SnRu2Mg2, thin film exposing the (100) face, about 10 Å thick, orientation given in the ordered crystal's axes, with cadmium in place of the outermost magnesium by DFT (PBEsol) → avg. NN distance r_NN 2.570 Å, vertical distance between the top and bottom atoms 8.590 Å, minimum distance d_min from a substitution site to any atom in the rest of the slab 2.726 Å